First-principles data

MnBi₂Te₄ (R3̄m), two-dimensional structure, 2 layers; HSE06 hybrid DFT; net moment 0.71 μB per atom
FeCoMnNi (P4mm); DFT (PBE); net moment 2.16 μB per atom [experimental value: FeCoMnNi (fcc, Fm-3m): saturation moment per atom 0.19 μB (as-cast, not at 0 K)]
CrTiZrN₃ (Imm2); DFT (PBEsol); net moment 0.36 μB per atom
Fe₂MoNi₂ (C2/m); DFT-LDA; net moment 1.02 μB per atom
Ru, (101̄0)-cut slab, about 12 Å thick, with Co for the outermost Ru; DFT (PBE); net moment 0.32 μB per atom
Co₂Pd (Immm), (001) surface, 11.9 Å film; DFT (PBEsol); net moment 1.33 μB per atom
Fe₃Co (Cmmm), (010) surface, 4.0 Å film; DFT (PBEsol); net moment 2.48 μB per atom
NiFe (Pmma), (001) surface, 8.6 Å film; DFT (PBEsol); net moment 1.67 μB per atom
RuCoGeSi (P2₁); DFT (PBEsol); net moment 0.21 μB per atom
FeB-type MnB (Pnma), (001) surface, 4.1 Å film; DFT (PBEsol) (remark: doubtful); net moment 0.50 μB per atom
TiBiRu₂O₆ (R3); optB88-vdW; net moment 0.10 μB per atom
CoNiIn₂ (P4/mmm), (110) surface, 6.5 Å film; DFT-LDA (remark: doubtful); net moment 0.03 μB per atom
C14 ZrMn₂; DFT (PBEsol); net moment 0.32 μB per atom
NiCu₅, (010)-cut slab, about 11 Å thick, with Fe for the outermost Cu; WC; net moment 1.01 μB per atom
CoNiCu (Imm2); DFT (PBEsol); net moment 0.77 μB per atom
Co₂PdNi₂ (I4mm); DFT-LDA; net moment 0.98 μB per atom